DFT results

With PBE+D3(BJ), we obtain for monoclinic Ta2PdS3Se3 in Cm an average DOS within approximately ±0.2 eV of the Fermi level of 0.151 states/eV per atom.